DFT (r2SCAN) predicts that Ca3HfSi2O9 (P21/c, No. 14) has a net moment of 0.00 μB per atom.
hybrid DFT (HSE06) predicts that Ca2CdO3 (C2/m, No. 12) has a calculated least direct gap of 4.21 eV and a calculated band gap with spin-orbit coupling of 3.94 eV.
band alignment in G0W0 (on r2SCAN's bands) gives the (001) surface plane of AlV(P2O7)2 (P21, No. 4) (remark: a learned potential puts a cut that couldn't be used 0.16 J/m² lower) an ionisation energy by G0W0 of 10.65 eV and an electron affinity by G0W0 at the most stable face of 7.36 eV.
r2SCAN, without spin-orbit coupling, over all directions predicts that Sr16Ag2Zr3Ti11O48 (P1, No. 1) has a mean electron mass of 0.96 electron masses.
HSEsol gives Ba24Mo8O47S (P1, No. 1) a calculated least direct gap of 3.03 eV, a calculated band gap with spin-orbit coupling of 2.96 eV, a density of 6.28 g/cm³ and an energy above competing phases of 22 meV/atom.
DFT (r2SCAN) predicts that Ta3TcS6 (P6322, No. 182) has a shear modulus of 91 GPa and a Young's modulus of 220 GPa.
r2SCAN+rVV10 predicts that Pb7MoS24 (Pm, No. 6) (remark: the magnetic order is undecided) has a net moment of 0.06 μB per atom.
hybrid DFT (HSE06) gives Cu2MgIn2S5 (Cm, No. 8) an energy of formation of -0.81 eV per atom.
hybrid DFT (HSE06) gives Sr2CaONF (Pnma, No. 62) an energy of formation of -2.19 eV per atom.
HSE06+D3 predicts that NaGeP (R3m) has an energy of formation of -0.33 eV per atom.
DFT (r2SCAN) gives ZrP (Fm-3m, No. 225) a bulk modulus of 142 GPa.
hybrid DFT (HSE06) predicts that Ge2(CN2)3 (R-3c) has a calculated least direct gap of 4.02 eV, a calculated band gap with spin-orbit coupling of 4.02 eV, a density of 1.73 g/cm³ and an energy above competing phases of 302 meV/atom.